DFT results

| Crystal | Space group | Theory | Remark | Energy relative to the composition-weighted average of CaPd$_2$P$_4$ and CaPd$_2$As$_4$ in their I4/mmm forms [meV per atom] |
|---|---|---|---|---|
| orthorhombic As$_3$CaPPd$_2$ | Imm2, #44 | PET-MAD-S 1.6 (machine-learned potential) | doubtful: the cell and its end members may not have kept one structure | 12.95 |